Simulation summary

PBEsol on rescaled r2SCAN geometries run on Os (space group P63/mmc), free-standing 1.24 nm diameter [0001] nanowire, 37 atoms per repeat, 300 K, current along the wire (remark: not checked against measurements; functionals differ widely on its moments; the k-mesh may miscount a channel) finished: ballistic conductance = 14.0 G₀, ballistic conductance per cross-sectional area = 0.910 ×10¹⁵ S/m², ratio to the bulk's ballistic conductance per area = 0.630, ratio to the bulk's conductivity (at the same constant relaxation time) = 0.199, share of the ballistic conductance in the majority spin channel = 49 %
r2SCAN+rVV10//rev-vdW-DF2 run on SiH3F* dissociation to SiH2F* + H* at the (110) surface of tungsten (remark: not checked against measurements) finished: reaction energy (each species adsorbed separately) = -0.38 eV
ωB97M-V//ωB97X-D3(BJ) run on gaseous AuO, name: gold monoxide (remark: not checked against measurements; unsure, as CCSD(T) disagrees) finished: vertical electron affinity = 2.03 eV, anion vertical detachment energy = 2.06 eV
scalar-relativistic PBE0 run on isolated system of one neutral helium atom and one neutral cobalt atom, lowest electronic state found, head-on collision, vs. center-of-mass energy (remark: not checked against measurements) finished: distance of closest approach (at 1 eV) = 1.541 Å, distance of closest approach (at 3 eV) = 1.223 Å, distance of closest approach (at 10 eV) = 0.967 Å, distance of closest approach (at 30 eV) = 0.754 Å, distance of closest approach (at 100 eV) = 0.529 Å, distance of closest approach (at 300 eV) = 0.3622 Å